First-principles data

With r2SCAN-D4//ωB97X-D3(BJ), we obtain for the gas-phase dissociative electron attachment e⁻ + InMe2(dmae) → InMe2 + dmae⁻ (dmae: 2-dimethylaminoethoxo) (remark: not checked against measurements) a thermochemical threshold at 0 K of 2.14 eV.